Computed values

Measurements on Hf on HfO2 find a Schottky barrier for electrons of 2.15 eV (passive film grown on the metal, in electrolyte, internal photoemission). Within r2SCAN+rVV10 with HSE06 band edges, the Hf (0001)/HfO2 (001) (baddeleyite type) interface is found to have an n-type barrier height of 1.15 eV.
Within r2SCAN+rVV10 with HSE06 band edges, a Pt (111) [Fm-3m]/Ca3PN (100) [Pm-3m] Schottky contact, lattice match 3 (remark: this method failed a lab check: a barrier's change between two metals on one substrate) is found to have an n-type barrier height of 1.61 eV and a p-type barrier height of 0.00365 eV.
the Pb/Ga2AsSb (001) contact was studied in r2SCAN with HSE06 band edges (remark: this method failed a lab check: a barrier's change between two contacts on one III–V crystal; this method failed a lab check: a barrier's change between two nitrides or other such compounds on Si or Ge), where its n-type barrier height equals 0.289 eV and its p-type barrier height equals 0.122 eV.
a TaSb2 (001) [C2/m]/GaN (110) [F-43m] Schottky contact was studied in r2SCAN+rVV10 with HSE06 band edges (remark: this method failed a lab check: a barrier's change between two metals on one substrate), where its n-type barrier height equals 0.576 eV and its p-type barrier height equals 2.43 eV.
a Nb (111) [Im-3m]/MgO2H2 (0001) [P-3m1] Schottky contact was studied in r2SCAN+rVV10 with HSE06 band edges (remark: this method failed a lab check: a barrier's change between two metals on one substrate), where its n-type barrier height equals 1.70 eV and its p-type barrier height equals 4.84 eV.
Na on AlGaAs2(110) was studied in r2SCAN with HSE06 band edges (remark: this method failed a lab check: a barrier's change between two contacts on one III–V crystal; this method failed a lab check: a barrier's change between two nitrides or other such compounds on Si or Ge), where its n-type barrier height equals 0.620 eV and its p-type barrier height equals 1.12 eV.
an Ag (111) [Fm-3m]/Ba3Nb2O8 (0001) [R-3m] Schottky contact was studied in r2SCAN+rVV10 with HSE06 band edges (remark: this method failed a lab check: a barrier's change between two metals on one substrate), where its n-type barrier height equals 3.77 eV and its p-type barrier height equals 2.42 eV.
the HfSi2/AlP (001) contact was studied in r2SCAN with HSE06 band edges (remark: this method failed a lab check: a barrier's change between two contacts on one III–V crystal; this method failed a lab check: a barrier's change between two nitrides or other such compounds on Si or Ge), where its n-type barrier height equals 0.585 eV and its p-type barrier height equals 1.67 eV.